unsupported 6-cation-layer (100) slab cleaved from ferroelectric o-ZrO2 (Pca21), polar axis c, 1×2 cell, bare, doped with 1 Ti for Zr per 51 Å² cell, dopants in the outermost cation layer | PBEsol on r2SCAN+rVV10 geometries (remark: not checked against measurements) | dissolution energy of rutile TiO2 with displaced host cations forming monoclinic ZrO2: -0.747 eV per Ti | doping-induced change in the vacuum level difference (dopant-side surface minus opposite surface): 0.77 eV
T-phase (P42/nmc) Hf0.5Zr0.5O2 (101) film with 6 layers of metal ions and vacuum on both sides, indexed on a 3.6 × 3.6 × 5.2 Å cell, Hf and Zr in alternate planes, bare, doped with 1 Ti for Hf per 45 Å² cell, dopants in the second cation layer | r2SCAN on r2SCAN+rVV10 geometries (remark: not checked against measurements) | dissolution energy of rutile TiO2 with displaced host cations forming monoclinic HfO2: 0.081 eV per Ti | doping-induced change in the vacuum level difference (dopant-side surface minus opposite surface): 0.08 eV